formula	symmetry	system	theory	average DOS within approximately ±0.2 eV of the Fermi level [states/eV per atom]
Zr3PdNiCuAl3	P-6	+1.5% biaxial strain in the (11-20) plane	HSEsol+SOC	0.426